DFT results

CoAg2Cu in P3m1, Cd substitutional on Cu (next to 3 Ag, 3 Co and 6 Cu), 8.33% Cd doping / SOGGA / largest spin moment on one atom 1.811 μB
Mg3HfAu4 in P4/mmm, Ag substitutional on Mg (site 1 of 2), 1/12 substitution / PBEsol / substitution energy 1.00 eV
Ti2Co2Cu in P4/mbm / HISS / density of states within about 0.2 eV of the Fermi level 0.440 states/eV per atom
LaRu2NiGa4(10-10) in R-3m, t_film = 3.6 Å / HSE12s (remark: doubtful: it includes the strain energy of another functional's geometry) / surface energy 1.49 J/m²
Fe2GaSi in P4/mmm, Co substitutional on Fe, 1/16 substitution / PBEsol / lattice constant a 2.768 Å / lattice constant c 5.664 Å / mean distance from the doped site to its 14 nearest neighbours 2.578 Å / change in volume per atom -0.056 %
CoNi2 in Immm, (001) surface, 14.7 Å film / r²SCAN / magnetic moment 1.08 μB per atom
Pd2AgCu5 in I4/mmm, Au substitutional on Cu (next to 2 Ag, 6 Cu and 4 Pd), 1/20 substitution / HSE06 (remark: doubtful: it includes the strain energy of another functional's geometry) / substitution energy 0.02 eV
Mg2Au3Bi in P4/mmm, (110) surface, 7.1 Å film / HSE12s (remark: doubtful) / density of states within about 0.2 eV of the Fermi level 0.328 states/eV per atom